baddeleyite-type hafnium oxide, Li_i-Al_Hf pair, charge +1, spin 1/2, about C1 symmetry, nucleus: O with 1 Al at 1.90 Å, 1 Li at 2.08 Å and 2 Hf at 2.08 to 2.17 Å, 2.63 Å from the atom with the most spin by DFT-HSE06 → oxygen-17 hyperfine interaction tensor eigenvalue closest to zero 0.12 MHz, ¹⁷O A-tensor eigenvalue of intermediate magnitude 0.24 MHz, oxygen-17 hyperfine interaction tensor eigenvalue farthest from zero -7.50 MHz, core correction A1c to the ¹⁷O Fermi-contact hyperfine coupling 1.95 MHz